Simulation summary

| Compound | Space group | Case | Functional | Remark | Result |
|---|---|---|---|---|---|
| ordered PbGe0.25Sn0.75 | Amm2, no. 38 | biaxial ε∥ = -2.4%, (010) plane | r²SCAN | without LO-TO splitting | top optical phonon 193 cm-1 |
| MgZn2SeTe2 | P3m1 | +2.4% uniaxial strain along [0001] | PBEsol | without LO-TO splitting | top optical phonon 300 cm-1 |
| lithium iron titanium oxide (LiFeTi2O6) | R3, no. 146 | - | HSE06 | not the ground state | lowest optical phonon at the zone centre (negative if imaginary) 206.5 cm⁻¹ |
| intermetallic BaScPdCd | R3m, no. 160 | - | MACE-MPA-0 (machine-learned potential) | - | bulk modulus 27 GPa |
| ordered Hg0.8Zn0.2S | I-4m2, no. 119 | uniaxial [100] strain of +1%, laterally clamped | vdW-DF-cx | - | energy relative to the unstrained cell 0.744 meV/atom; uniaxial stress, positive in tension 0.984 GPa |
| intermetallic W4Cr | I4/m, no. 87 | - | HSE06 | - | bulk modulus 318 GPa |
| sodium osmium fluoride (NaOsF6) | R-3, no. 148 | - | AM05 | - | volume 14.5 Å³/atom |
| HgScAu2Si2 | P-6m2 | +4.5% biaxial strain in the (0001) plane | HSE06 | - | density of states within about 0.2 eV of the Fermi level 0.259 states/eV per atom; energy relative to the unstrained cell 37.33 meV/atom; mean in-plane stress, positive in tension 6.564 GPa |